Calculated properties

ωB97M-V//ωB97X-D3(BJ) gives gaseous GaMe2 (name: dimethylgallium) a Ga 4p share of the extra electron's orbital in the relaxed anion of 35 %, a Ga 4s share of the extra electron's orbital in the relaxed anion of 30 %, a C 2p share of the extra electron's orbital in the relaxed anion of 16 %, a H 1s share of the extra electron's orbital in the relaxed anion of 6 %, a C 2s share of the extra electron's orbital in the relaxed anion of 4 % and a share of the extra electron's orbital in the relaxed anion that lies outside the free atoms' occupied shells of 8 %.

ωB97M-V//ωB97X-D3(BJ) gives gaseous GaMe2(PH3) (name: dimethyl(phosphine)gallium) a Ga 4p share of the extra electron's orbital in the relaxed anion of 35 %, a Ga 4s share of the extra electron's orbital in the relaxed anion of 28 %, a C 2p share of the extra electron's orbital in the relaxed anion of 16 %, a H 1s share of the extra electron's orbital in the relaxed anion of 8 %, a share of the extra electron's orbital in the relaxed anion that lies outside the free atoms' occupied shells of 6 % and a root-mean-square radius of the extra electron's orbital in the relaxed anion of 2.3 Å.

ωB97M-V//ωB97X-D3(BJ) predicts that gaseous GaMe2(StBu) (name: (tert-butanethiolato)dimethylgallium) has a Ga 4p share of the extra electron's orbital in the relaxed anion of 44 %, a Ga 4s share of the extra electron's orbital in the relaxed anion of 19 %, a S 3p share of the extra electron's orbital in the relaxed anion of 9 %, a C 2p share of the extra electron's orbital in the relaxed anion of 8 %, a H 1s share of the extra electron's orbital in the relaxed anion of 6 % and a share of the extra electron's orbital in the relaxed anion that lies outside the free atoms' occupied shells of 11 %.

ωB97M-V//ωB97X-D3(BJ) predicts that gaseous Ga(iPr)3 (name: triisopropylgallium) has a Ga 4p share of the extra electron's orbital in the relaxed anion of 66 %, a Ga 4s share of the extra electron's orbital in the relaxed anion of 12 %, a C 2p share of the extra electron's orbital in the relaxed anion of 9 %, a H 1s share of the extra electron's orbital in the relaxed anion of 5 %, a share of the extra electron's orbital in the relaxed anion that lies outside the free atoms' occupied shells of 5 % and a root-mean-square radius of the extra electron's orbital in the relaxed anion of 2.2 Å.

ωB97M-V//ωB97X-D3(BJ) gives gaseous Ga(SiH3)2 (name: bis(silyl)gallium) a Ga 4p share of the extra electron's orbital in the relaxed anion of 37 %, a Ga 4s share of the extra electron's orbital in the relaxed anion of 28 %, a Si 3p share of the extra electron's orbital in the relaxed anion of 17 %, a H 1s share of the extra electron's orbital in the relaxed anion of 10 %, a share of the extra electron's orbital in the relaxed anion that lies outside the free atoms' occupied shells of 5 % and a root-mean-square radius of the extra electron's orbital in the relaxed anion of 2.2 Å.

ωB97M-V//ωB97X-D3(BJ) predicts that gaseous GaCl (name: gallium monochloride) has a Ga 4p share of the extra electron's orbital in the relaxed anion of 93 %, a Cl 3p share of the extra electron's orbital in the relaxed anion of 4 % and a root-mean-square radius of the extra electron's orbital in the relaxed anion of 2.6 Å.

ωB97M-V//ωB97X-D3(BJ) predicts that gaseous GaH(OMe)2 (name: hydridodimethoxogallium) has a Ga 4p share of the extra electron's orbital in the relaxed anion of 46 %, a Ga 4s share of the extra electron's orbital in the relaxed anion of 22 %, a O 2p share of the extra electron's orbital in the relaxed anion of 14 %, a H 1s share of the extra electron's orbital in the relaxed anion of 9 %, a share of the extra electron's orbital in the relaxed anion that lies outside the free atoms' occupied shells of 8 % and a root-mean-square radius of the extra electron's orbital in the relaxed anion of 2.0 Å.

ωB97M-V//ωB97X-D3(BJ) gives gaseous GaH2Br (name: bromodihydridogallium) a Ga 4p share of the extra electron's orbital in the relaxed anion of 57 %, a Ga 4s share of the extra electron's orbital in the relaxed anion of 17 %, a H 1s share of the extra electron's orbital in the relaxed anion of 11 %, a Br 4p share of the extra electron's orbital in the relaxed anion of 9 %, a share of the extra electron's orbital in the relaxed anion that lies outside the free atoms' occupied shells of 6 % and a root-mean-square radius of the extra electron's orbital in the relaxed anion of 2.0 Å.

ωB97M-V//ωB97X-D3(BJ) predicts that gaseous GaH(NEtMe) (name: (ethylmethylamido)hydridogallium) has a Ga 4p share of the extra electron's orbital in the relaxed anion of 48 %, a Ga 4s share of the extra electron's orbital in the relaxed anion of 29 %, a H 1s share of the extra electron's orbital in the relaxed anion of 16 % and a root-mean-square radius of the extra electron's orbital in the relaxed anion of 2.0 Å.

ωB97M-V//ωB97X-D3(BJ) gives gaseous GaH2(AsH3) (name: (arsine)dihydridogallium) a Ga 4p share of the extra electron's orbital in the relaxed anion of 53 %, a Ga 4s share of the extra electron's orbital in the relaxed anion of 24 %, a H 1s share of the extra electron's orbital in the relaxed anion of 18 % and a root-mean-square radius of the extra electron's orbital in the relaxed anion of 2.1 Å.

ωB97M-V//ωB97X-D3(BJ) gives gaseous GaH2(NMe2) (name: (dimethylamido)dihydridogallium) (remark: the ion is at best metastable) a Ga 4p share of the extra electron's orbital in the relaxed anion of 65 %, a Ga 4s share of the extra electron's orbital in the relaxed anion of 12 %, a N 2p share of the extra electron's orbital in the relaxed anion of 9 %, a H 1s share of the extra electron's orbital in the relaxed anion of 8 %, a share of the extra electron's orbital in the relaxed anion that lies outside the free atoms' occupied shells of 5 % and a root-mean-square radius of the extra electron's orbital in the relaxed anion of 2.3 Å.

ωB97M-V//ωB97X-D3(BJ) gives gaseous GaMe2(nBu) (name: butyldimethylgallium) (remark: the ion is at best metastable) a Ga 4p share of the extra electron's orbital in the relaxed anion of 53 %, a Ga 4s share of the extra electron's orbital in the relaxed anion of 14 %, a H 1s share of the extra electron's orbital in the relaxed anion of 9 %, a C 2p share of the extra electron's orbital in the relaxed anion of 7 %, a C 2s share of the extra electron's orbital in the relaxed anion of 4 % and a share of the extra electron's orbital in the relaxed anion that lies outside the free atoms' occupied shells of 13 %.